Simulation summary

crystal; symmetry; system; method; remark; result
ordered HgS₀.₅Te₀.₅; P-4m2, No. 115; -0.5% biaxial strain parallel to (001); DFT-r2SCAN; -; "E_strained − E_unstrained 0.192 meV atom⁻¹; average in-plane stress (σ_xx + σ_yy)/2 (tensile > 0) -0.203 GPa"
Al₂NP; R3m, No. 160; -2.4% biaxial strain parallel to (0001); vdW-DF-cx; -; "E_strained − E_unstrained 11.38 meV atom⁻¹; average in-plane stress (σ_xx + σ_yy)/2 (tensile > 0) -5.276 GPa"
ordered NiGe₀.₂₅Si₀.₇₅; Pm, No. 6; [100], [001] shear strain component = +2.25%; GFN1-xTB (tight binding); doubtful: it relaxed to a cell whose proportions differ from the given one's by over 8%; "E_strained − E_unstrained 0.879 meV atom⁻¹; stress in shear 0.862 GPa"
Sr₂BN₂Br; R-3m, No. 166; -1% biaxial strain parallel to (0001); DFT-PBEsol; -; "E_strained − E_unstrained 1.368 meV atom⁻¹; average in-plane stress (σ_xx + σ_yy)/2 (tensile > 0) -0.983 GPa"
molybdenum cobalt nickel silicide (MoCoNiSi₃); R3m, No. 160; +1.6% biaxial strain parallel to (0001); PET-OMAD-S (machine-learned potential); -; "E_strained − E_unstrained 5.440 meV atom⁻¹; average in-plane stress (σ_xx + σ_yy)/2 (tensile > 0) 3.905 GPa"
Ge3SiC; R3m; -2% uniaxial strain along [0001]; GFN1-xTB (tight binding); -; "E_strained − E_unstrained 3.654 meV atom⁻¹; stress along the uniaxial loading direction (positive for tension) -3.028 GPa"
InAlO3; R3c; +3% biaxial strain in the (0001) plane; SevenNet-l3i5 (machine-learned potential); -; "E_strained − E_unstrained 24.29 meV atom⁻¹; average in-plane stress (σ_xx + σ_yy)/2 (tensile > 0) 11.77 GPa"
BaMoP2O8; C2/m; +2% biaxial strain in the (001) plane; PET-OMat-S (machine-learned potential); -; "E_strained − E_unstrained 4.700 meV atom⁻¹; average in-plane stress (σ_xx + σ_yy)/2 (tensile > 0) 2.463 GPa"
cubic RbZnF₃; -; [110], [001] shear strain component = +0.75%; BLYP; -; "E_strained − E_unstrained 0.097 meV atom⁻¹; stress in shear 0.276 GPa"
lead tin selenide (Pb₆SnSe₇); I4/mmm, No. 139; ε_[001] = +2%, uniaxial; GFN1-xTB (tight binding); -; "E_strained − E_unstrained 7.467 meV atom⁻¹; stress along the uniaxial loading direction (positive for tension) 4.157 GPa"
cubic BaF₂; Fm-3m, No. 225; [111] axis strained by +1.6%, remaining dimensions unchanged; DFT-PBE; -; "E_strained − E_unstrained 1.301 meV atom⁻¹; stress along the uniaxial loading direction (positive for tension) 1.300 GPa"
InGa2AlO6; Cm; +1.6% biaxial strain in the (001) plane, other dimensions held; DFT-PBE; -; "E_strained − E_unstrained 6.157 meV atom⁻¹; average in-plane stress (σ_xx + σ_yy)/2 (tensile > 0) 5.046 GPa"
SnAl2; Immm; +1.6% biaxial strain in the (010) plane; DFT-PBE; doubtful; E_strained − E_unstrained 3.099 meV atom⁻¹
ordered Ga₀.₅Al₀.₅N; R3m, No. 160; ε_[11-20] = +1.5%, uniaxial; DFT-PBEsol; -; "E_strained − E_unstrained 2.178 meV atom⁻¹; stress along the uniaxial loading direction (positive for tension) 4.293 GPa"
orthorhombic Cu₃AsS₄; -; +0.75% biaxial strain parallel to (001); vdW-DF2; -; "E_strained − E_unstrained 0.939 meV atom⁻¹; average in-plane stress (σ_xx + σ_yy)/2 (tensile > 0) 0.894 GPa"
Y₂PCl₃; P4/mmm, No. 123; -1.5% biaxial strain parallel to (100); PET-MAD-S 1.6 (machine-learned potential); -; "E_strained − E_unstrained 6.624 meV atom⁻¹; average in-plane stress (σ_xx + σ_yy)/2 (tensile > 0) -2.715 GPa"
Sb₂Se₃; Pnma, No. 62; ε_[010] = +3%, uniaxial; PBE+D3; -; "E_strained − E_unstrained 4.686 meV atom⁻¹; stress along the uniaxial loading direction (positive for tension) 1.748 GPa"
ordered Ga₀.₇₅Al₀.₂₅As; Pm, No. 6; +2% biaxial strain parallel to (001); DFT-PBEsol; doubtful; E_strained − E_unstrained 8.904 meV atom⁻¹
rock-salt HfN; Fm-3m; +3.6% biaxial strain in the (111) plane, other dimensions held; DFT-PBE; doubtful; E_strained − E_unstrained 52.80 meV atom⁻¹
cubic CsPbF3; Pm-3m; +2% biaxial strain in the (001) plane, other dimensions held; WC; -; "E_strained − E_unstrained 6.274 meV atom⁻¹; average in-plane stress (σ_xx + σ_yy)/2 (tensile > 0) 2.063 GPa"
ordered In₀.₅Al₀.₅P; P-4m2, No. 115; ε_[001] = +2.4%, uniaxial; PET-OMat-S+D3(BJ) (machine-learned potential); -; "E_strained − E_unstrained 2.695 meV atom⁻¹; stress along the uniaxial loading direction (positive for tension) 1.656 GPa"
ordered Mg₀.₇₅Zn₀.₂₅O; Pm-3m, No. 221; [001], [110] shear strain component = +1.2%; rigid-ion Morse (force field); -; "E_strained − E_unstrained 0.463 meV atom⁻¹; stress in shear 1.313 GPa"
lead tin selenide (PbSn₄Se₅); I4/mmm, No. 139; ε_[100] = +0.75%, uniaxial; PET-OMAD-S (machine-learned potential); -; "E_strained − E_unstrained 0.177 meV atom⁻¹; stress along the uniaxial loading direction (positive for tension) 0.270 GPa"
TaW₄GeSi₉; I4mm, No. 107; +1% equibiaxial strain in (001), other strain components zero; PET-OMAD-S (machine-learned potential); -; "E_strained − E_unstrained 4.033 meV atom⁻¹; average in-plane stress (σ_xx + σ_yy)/2 (tensile > 0) 4.605 GPa"
intermetallic AuCuSn₂; P3m1, No. 156; -3.6% equibiaxial strain in (0001), other strain components zero; CHGNet 0.3.0 (machine-learned potential); -; "E_strained − E_unstrained 25.56 meV atom⁻¹; average in-plane stress (σ_xx + σ_yy)/2 (tensile > 0) -5.970 GPa"
SiO2; P6222; +1.5% uniaxial strain along [1-100], other dimensions held; DFT-r2SCAN; -; "E_strained − E_unstrained 1.799 meV atom⁻¹; stress along the uniaxial loading direction (positive for tension) 3.184 GPa"
ordered Sn₀.₈₇₅Si₀.₁₂₅; P3m1, No. 156; +1.5% biaxial strain parallel to (10-10); DFT-PBE; -; "E_strained − E_unstrained 3.852 meV atom⁻¹; average in-plane stress (σ_xx + σ_yy)/2 (tensile > 0) 1.170 GPa"
H₂MnO₂; -; nanosheet, both in-plane lattice constants changed by +2%; DFT-PBEsol; doubtful; E_strained − E_unstrained 2.926 meV atom⁻¹
ordered Si₀.₁Ge₀.₉; Imm2, No. 44; -0.5% biaxial strain parallel to (100); Tersoff (force field); -; "E_strained − E_unstrained 0.631 meV atom⁻¹; average in-plane stress (σ_xx + σ_yy)/2 (tensile > 0) -0.916 GPa"
Mo3WSi8; Immm; +0.5% biaxial strain in the (010) plane; CHGNet 0.3.0 (machine-learned potential); -; "E_strained − E_unstrained 0.313 meV atom⁻¹; average in-plane stress (σ_xx + σ_yy)/2 (tensile > 0) 0.697 GPa"
Chevrel-phase BaMo₆S₈; -; -1.5% equibiaxial strain in (0001), other strain components zero; MACE-MPA-0 (machine-learned potential); -; "E_strained − E_unstrained 2.779 meV atom⁻¹; average in-plane stress (σ_xx + σ_yy)/2 (tensile > 0) -1.572 GPa"
GeSi₂O₆; C222, No. 21; ε_[001] = +1%, uniaxial; DFT-PBE; -; "E_strained − E_unstrained 0.345 meV atom⁻¹; stress along the uniaxial loading direction (positive for tension) 0.772 GPa"